First-principles data

HSE gives O-deficient site (V_O) with added S close to the a-HfO$_2$/a-In$_2$O$_3$ interface (5.4 Å into the amorphous HfO2 from interface 1) (remark: one site in one model; a nearby site is lower; a lower state of another sort isn't counted; a lower structure may be missing; the defect moves or rebonds away from this site; includes a wider rearrangement of the stack; an unsure charge correction; its depth differs with its charge; not checked against measurements) a detachment energy of sulfur as a free atom when the Fermi level lies at the valence band edge of amorphous In$_2$O$_3$ of 11.89 eV, an energy required to remove the S atom to a free atom, with the Fermi level at midgap of amorphous In$_2$O$_3$ of 7.81 eV and a detachment energy of sulfur as a free atom when the Fermi level lies at the conduction band edge of amorphous In$_2$O$_3$ of 3.74 eV.